With optB88-vdW//r²SCAN+rVV10, we obtain for the reaction Hf(NMe2)4 → HfC8H24N4(H)* (in which the surface's O-H bond parts, with what it took from the surface in brackets; Hf(NMe2)4 = tetrakis(dimethylamido)hafnium) at a full inhibitor layer of 1-hexyne (bound by BuCCH + OH* → C6H9* + H2O; 5.0 per nm²) on amorphous HfO2 film surface with an areal OH density of 6.7/nm² (cell footprint 1.19 nm²) (remark: not checked against measurements; a higher saddle may lie on the way; an unconfirmed saddle; one patch of a glass that a learned potential made; the inhibitors move aside, over an unknown barrier) a ΔE‡ relative to the separated reactants of 1.80 eV and an activation energy E_a referenced to the adsorbed state of 2.86 eV.

Calculations on the reaction [C6H6N]* + Si2Cl6 → Cl* + [C6H6N]Si(SiCl3)Cl2 at a full inhibitor layer of aniline (bound by aniline → C6H6N* + ½ H2; 4.5 per nm²) on bare TiN(100) slab (cell footprint 1.78 nm²) with r²SCAN+rVV10 (remark: not checked against measurements; a higher saddle may lie on the way; its electronic state is in doubt) yield an activation energy E_a referenced to the adsorbed state of 2.54 eV.

Calculations on the reaction [C8H17S]* + Ru(tmm)(CO)3 → [C8H17S]Ru(tmm)(CO)2* + CO (Ru(tmm)(CO)3 = tricarbonyl(trimethylenemethane)ruthenium) at a full inhibitor layer of 1-octanethiol (bound by OctSH → C8H17S* + ½ H2; 5.7 per nm²) on bare Ru(0001) (1.57 nm² cell, gas at 10 Pa) with transition-state theory on rev-vdW-DF2//r²SCAN+rVV10 (remark: not checked against measurements; from a constrained structure, not a true saddle; the final products' energy is unknown; with estimated vibrations) yield a log₁₀ of the net reaction rate per surface site (s⁻¹) at 150 °C, side reactions ignored of -43.0, a log₁₀ of the net reaction rate per surface site (s⁻¹) at 250 °C, side reactions ignored of -35.1 and a log₁₀ of the net reaction rate per surface site (s⁻¹) at 350 °C, side reactions ignored of -29.6.

With transition-state theory on rev-vdW-DF2//r²SCAN+rVV10, we obtain for the reaction [C4H9S]* + SiH2(NEt2)2 → NEt2* + [C4H9S]SiH2(NEt2) (SiH2(NEt2)2 = bis(diethylamino)silane) at a full inhibitor layer of butanethiol (bound by BuSH → C4H9S* + ½ H2; 6.1 per nm²) on bare W(110) surface (supercell area 1.48 nm², p_gas = 10 Pa) (remark: not checked against measurements; from a constrained structure, not a true saddle; with estimated vibrations) a log k (base 10, k in s⁻¹) for the surface reaction from the adsorbed state at 250 °C of -79.9.

With transition-state theory on ωB97M-V//r²SCAN+rVV10, we obtain for trimethylgallium adsorbed on a full inhibitor layer of (dimethylamino)trimethylsilane (bound by SiMe3(NMe2) + H* → SiC3H9* + C2H7N; 2.8 per nm²) on amorphous SiO2 film surface with an areal OH density of 4.1/nm² (supercell area 1.45 nm², p_gas = 10 Pa) (remark: not checked against measurements; one patch of a glass that a learned potential made; the slab has a lower form; with estimated vibrations) a log10 θ_eq of the intact molecule at 250 °C, neglecting reactions of -6.9.

With r²SCAN+rVV10, we obtain for dicarbonyl(cyclopentadienyl)cobalt adsorbed on a full inhibitor layer of aniline (bound by aniline → C6H6N* + ½ H2; 5.4 per nm²) on bare Cu(111) surface (cell footprint 1.48 nm²) (remark: not checked against measurements) a molecular E_ads, negative for exothermic adsorption of -0.42 eV.